Computed values

With harmonic transition-state theory on r2SCAN+rVV10//rev-vdW-DF2, we obtain for the dissociation of adsorbed BN into adsorbed B and N on Ni/Si-terminated NiSi(111) (remark: the same calculation in rev-vdW-DF2 missed its lab check on barriers; the barrier may be far too high, as the path may not begin at the reactant's lowest pose) a log10 kf(200 °C) in s⁻¹ of -3.8, a log10 kf(300 °C) in s⁻¹ of -0.8 and a log10 kf(400 °C) in s⁻¹ of 1.3.
With r2SCAN+rVV10, we obtain for H2 adsorbed on a free-standing hexagonal BN monolayer (adsorbed without dissociation, 0.74/nm²) an adsorbate net charge from Bader analysis of 0.00 e and a shift in the local vacuum level above the surface upon adsorption of 0.00 eV.
With rev-vdW-DF2, we obtain for the reaction HfCl2* → HfCl* + Cl* on Si-terminated HfSi(210) (axes b < c < a) (remark: this method puts whole depositions too far uphill) a reaction energy for separately adsorbed reactants and products of 1.06 eV.
With rev-vdW-DF2, we obtain for the reaction IrCp(CO)2* → IrCp(CO)* + CO* on Si-terminated IrSi(011) (axes b < a < c) an Ir–C distance in the transition state, breaking bond of 2.63 Å, a transition-state imaginary-mode wavenumber with immobile slab atoms, sign dropped of 72 1/cm, a net QTAIM charge on the adsorbate in the transition state of -0.91 e and a ZPE correction to the forward barrier of -0.01 eV.
Calculations on H* + SiCl* → Si* + HCl* on W(110) with optB88-vdW//rev-vdW-DF2 (remark: the same calculation in rev-vdW-DF2 missed its lab check; only an estimate, as no saddle converged) yield an activation energy relative to the separately adsorbed reactants of 2.33 eV.
With HSE06+rVV10 on r2SCAN+rVV10 geometries, we obtain for isolated Co atom on a suspended pristine 1H-WSe2 monolayer (remark: the same calculation in r2SCAN+rVV10 missed its lab check) an Eb at the lowest-energy site, relative to the free atom (positive = bound) of 0.79 eV and a transition-state energy for penetration relative to the free atom of 0.36 eV.
Calculations on the reaction in which H2O2 in water oxidizes the indium–phosphorus bond of the InP model cluster In(OH)2(H2O)-PH2 (microsolvated by 3 additional H2O, c(etchant) = 1 mol/L, oxidation in multiple steps) with DLPNO-CCSD(T)/CBS//B3LYP-D4 plus ωB97M-V/SMD solvation (remark: this method missed its lab check; the metal has fewer neighbors than in many solids, so may react far more easily than its film; the metal may hold too few waters; ωB97M-V's barriers on metals are below measured ones) yield a Gibbs free energy of activation ΔG‡ at 25 °C for the greatest climb from the reactants or any previously reached minimum of 98.7 kJ/mol and a log10 k (Eyring, per bond, k in s⁻¹, 25 °C, 1 M etchant) of -4.5.
Calculations on a substitutional Nb impurity in C (carbon) (space group Fd-3m) (minimum-energy configuration at every charge state) with DD-r2SCAN yield a relaxation volume in charge state -1 with the Fermi level at the valence band maximum of 15.6 Å3, a relaxation volume for q = -1, EF at the CBM of 14.7 Å3, a dΔE_f/dε for (001) in-plane biaxial strain (positive in tension), q = -1, εF = 0 at the VBM of -813 meV/% and a formation energy change per unit tensile strain under [110] uniaxial stress, q = -1, EF at the valence band maximum of -403 meV/%.
Calculations on the intermediate in the aqueous cleavage of the Si-H bond of Si-H at a corner of a ten-atom cage cut from silicon and capped with H, as on a (111) face (a cluster model of silicon) by HF2⁻ (3 further explicit waters, etchant at 1 mol/L, associative path; at this point: adduct) with B3LYP-D4/C-PCM yield a Si(central)–H(leaving) bond length of 1.494 Å, a new Si–F bond length of 1.905 Å and a ∠(new bond, bond to LG) of 87 °.
Calculations on fluorine interstitial (F_i) in amorphous In-Zn oxide with In:Zn = 1:2 (at a site where it rests at charge -1 as a fluoride ion, with F bonded to In at 2.23 Å, Zn at 2.32 Å, In at 2.53 Å, In at 2.56 Å, Fermi level at the conduction band minimum, against ½F2) with HISS (remark: a learned potential made the glass; not checked against measurements; one site in one model) yield a ΔEf (charge -1) of -3.45 eV.
Calculations on perovskite SrTiO3 with 1 Ba for Sr in 4 formula units ((001) film at +3% biaxial strain, space group Pm) with GGA-PBEsol (remark: not checked against measurements; for one orientation of the dopants) yield a computed E_gap of 2.34 eV.
With GGA-PBEsol, we obtain for polar Pca2₁ orthorhombic Hf0.5Zr0.5O2 ((111) film, 0% biaxial strain, Hf16Zr16O64 SQS cell, homogeneous polarization switching via Pbcm with O crossing the cation planes) (remark: not checked against measurements) an activation barrier for ferroelectric switching of 155.5 meV per formula unit and a switched charge density along c divided by two (Ps) of 66.9 μC/cm2.
Calculations on MoO2Cl2 on Mo(110) with 8.0 preadsorbed Cl atoms per nm² (simulation cell of 1.12 nm² in the surface plane) with rev-vdW-DF2 (remark: a rough estimate, and no saddle; the path's top lies elsewhere) yield a penetration barrier through the adlayer, relative to the gas-phase molecule of 0.12 eV.
Calculations on an O vacancy (charge +1; the missing O was bonded to 2 Ga and 1 Zn; nearest metals Ga at 1.9 Å, Zn at 2.6 Å, Ga at 2.9 Å, Zn at 3.1 Å and Zn at 3.2 Å) in amorphous In-Ga-Zn oxide (In:Ga:Zn = 1:1:2) with HSE (remark: not checked against measurements; a learned potential made the glass) yield an energy relative to the average of the two neighboring charge states (positive if this form is never stable) of 0.50 eV.
Calculations on SiH3SiH2SiH2* decomposition to SiH2SiH2* + SiH3* on an Ni-terminated δ-Ni2Si(100) slab with axes labelled so that b < a < c with rev-vdW-DF2 (remark: this method missed its lab check; an adsorbate has partly split; an earlier saddle may be higher) yield an activation energy from the adsorbed reactant of 0.18 eV.
With CCSD(T)//ωB97X-D3(BJ), we obtain for gaseous ZrCl2(NH2) (name: amidodichlorozirconium) (remark: not checked against measurements) an IE_v of 7.29 eV, an adiabatic ionisation energy of 7.17 eV, an EA_v of 0.88 eV, an adiabatic electron affinity EA_ad of 1.02 eV and a vertical detachment energy of the anion of 1.24 eV.
With HISS, we obtain for Os replacing Si in β-trisilicon tetranitride (total magnetic moment 1 μB for q = -3 and 2 μB for q = -4) (remark: one charge is never the lowest (negative U); the spin is unsure; an unsure charge correction; such values missed their lab check) a vertical emission energy for radiative capture of an electron by the defect in charge state -3 of 0.18 eV, a vertical photoionisation energy for electron release from charge state -4 of 2.57 eV, a vertical optical emission energy, defect to valence band, charge -4 before capture of 4.06 eV and an E_abs for hole photoemission to the valence band from q = -3 (vertical) of 6.45 eV.
With GGA-PBEsol, we obtain for the coincidence interface of Mo(110) with β-Si3N4(0001) (surface cell ratio 15:2, misorientation 19.5°, ε1 = 3.6% and ε2 = 1.5% in Si3N4) (remark: the same calculation in r2SCAN missed its lab check; an idealized interface; the partner is strained, as a thick film wouldn't be; a lower structure may exist) a work of adhesion of 3.40 J m-2 and an ideal work of separation, with no transfer of interfacial atoms between the faces of 3.54 J m-2.
Calculations on the gas-phase reaction InH2I → InHI + H with r2SCAN-D4//PBE0-D3(BJ) (remark: not checked against measurements) yield a bond dissociation enthalpy (BDE) at 298 K of 272.1 kJ/mol.
Calculations on a Ge–vacancy defect pair (Ge_Ga–V_Ga) in GaN (gallium mononitride) (charge 0, spin 1, about C1 symmetry, nucleus: Ge with 4 N at 1.79 to 1.91 Å, part of the defect, 5.12 Å from the atom with the most spin) with r2SCAN on HSE06 geometries yield an e²qQ/h of ⁷³Ge of 35.7 MHz and a net unpaired spin inside the atomic Voronoi polyhedron of 0.000 electrons.
Calculations on rutile TiO2 ((110) film at +3% biaxial strain, space group Ima2, the ideal rutile cell's axes a ≤ b, single domain at 0 K and fixed strain) with LDA (remark: the same calculation in r2SCAN+rVV10 missed its lab check; the cell is polar, so this may be a frozen ferroelectric's response; undoped rutile TiO2 comes out much too soft) yield an effective dielectric constant perpendicular to the film plane over a ±1 MV/cm field range of 87.0, a P_ind normal to the film (E = 1 MV/cm) of 7.61 μC/cm2 and a dielectric energy storage density under a field of 1 MV/cm perpendicular to the film of 3.78 J/cm³.
Calculations on the recoil ejection of H from the surface of Si(100)-(2×1), with one OH and one H on each dimer, and every OH on the same side of the row (outward normal impulse on an outermost hydrogen atom bound to 1 surface oxygen atom, recoil energy 5.482 eV, one trajectory in a 1.18 nm² simulation cell at 0 K) with r2SCAN molecular dynamics yield a potential energy change at 1.75 fs of 1.64 eV, a potential energy change at 4.09 fs of 3.66 eV, a potential energy change at 8.78 fs of 4.52 eV, a potential energy change at 16.12 fs of 4.48 eV and a potential energy change at 24.48 fs of 4.54 eV.
With LAK ΔSCF on r2SCAN geometries, we obtain for a Ga atom (neighbours O at 1.81, 1.86, 1.87 and 2.00 Å; nearest metal Ga at 2.88 Å; 2.45 Å from the defect) at an O vacancy (charge +2; the missing O was bonded to 1 In and 2 Ga; nearest metals Ga at 2.4 Å, In at 2.5 Å, Ga at 2.9 Å, Ga at 2.9 Å and Ga at 3.3 Å) in a-In–Ga–Zn–O with cation ratio In:Ga:Zn = 1:4:1 (remark: not checked against measurements; a learned potential made the glass; without the cell's charged background, about 0.2 eV higher per unit of positive charge) a Ga 2p core-level binding energy shift relative to the Ga average in the defect-free film of 0.89 eV.
Calculations on the gas-phase dissociative electron attachment e⁻ + SnCl2(OiPr) → SnCl(OiPr)⁻ + Cl with B2GP-PLYP-D3(BJ)//ωB97X-D3(BJ) (remark: not checked against measurements) yield an Eth (thermochemical, 0 K) of 0.65 eV.